Computed values

r²SCAN predicts that the (111) surface of ZrRuRhAl (F-43m) (ending in half a plane of Rh over Al) has a work function of 4.75 eV. r²SCAN gives a (10-10)-oriented surface of trigonal Ba6NiPd (P-31c, trigonal) (top layer half a plane of Ba4Ni2, then Ba4Pd) a work function of 2.30 eV. r²SCAN gives the (100) surface of PdP3 (Im-3) (ending in P over Pd) a work function of 5.12 eV. r²SCAN predicts that a (110)-oriented surface of tetragonal ErCu4Al8 (I4/mmm, tetragonal) (top layer ErCu2, then 2 Al) has a work function of 3.49 eV. r²SCAN predicts that a (001)-oriented surface of monoclinic LaSi5 (C2/m, monoclinic) (top layer Si, then Si and Si) has a work function of 5.07 eV. r2SCAN+rVV10 predicts that a (103)-oriented surface of tetragonal LaScSb (I4/mmm, tetragonal) (top layer Sb, then La) has a work function of 3.74 eV. r²SCAN predicts that the (0001) surface of YNiAl4Ge2 (R-3m) (ending in Al over Ni) has a work function of 4.66 eV. r²SCAN predicts that the (111) surface of GaCr4S8 (F-43m) (ending in Cr over 3 S) has a work function of 4.59 eV.